DFT (r2SCAN) predicts that Si (space group P2221) has a ΔHf of 0.06 eV/atom.